First-principles data

At the r²SCAN level, Ag2CaPbCl6 (R3, No. 146) shows a lowest optical phonon at the zone centre (negative if imaginary) of 41.37 cm⁻¹, a mean electronic relative permittivity of 3.555, a long-wavelength refractive index (mean over directions) of 1.885 and a birefringence (extraordinary less ordinary index) of -0.020.
At the HSE06 level, Na3As (trisodium arsenide) (Pm-3m, No. 221) shows a theoretical smallest direct gap of 1.035 eV and a hole mass (harmonic mean over directions) of 1.197 m_e.
At the PBEsol level, Ru3Mo3Al2 (R32) shows a lowest optical phonon at the zone centre (negative if imaginary) of 98.10 cm⁻¹, a resistivity from phonons at 300 K (in the basal plane) of 57.43 μΩ cm, a resistivity from phonons at 300 K (along c) of 48.62 μΩ cm, an electron-phonon coupling constant λ of 0.873 and an electrons' mean free path at 300 K of 2.248 nm.
At the PET-OMat-S (machine-learned potential) level, CN (Pnnm) (-1.5% biaxial strain in the (010) plane) shows a lowest optical phonon at the zone centre (negative if imaginary) of 231.0 cm⁻¹.
According to PBEsol, Ba2Lu2O5 (P4/mmm, No. 123) (-3% biaxial strain in the (001) plane) has a volume of 16.3 Å³/atom.
At the LDA level, NbSi4C5 (P3m1) shows a volume of 10.9 Å³/atom.
According to PET-MAD-S 1.6 (machine-learned potential), ordered Zn0.5Cd0.5Cl2 (P222_1, No. 17) has a lowest optical phonon at the zone centre (negative if imaginary) of 23.55 cm⁻¹.
At the r²SCAN level, In4AlGaN6 (Pm, No. 6) (+2% uniaxial strain along [100]) shows a theoretical smallest direct gap of 0.440 eV.
At the MS-PBEl level, GaB2As3 (Imm2, No. 44) shows a theoretical band gap of 0.76 eV.
At the EAM (force field) level, MoNi3 (P63/mmc) shows an energy relative to the I4/mmm structure of 7.70 meV/atom.
According to PBEsol, RbLiZnO2 (P3m1) has a formation energy of -1.51 eV/atom.
According to HSE06, LiTaN2 (I-42d, No. 122) (remark: without LO-TO splitting) has a highest zone-center phonon of 952 cm-1.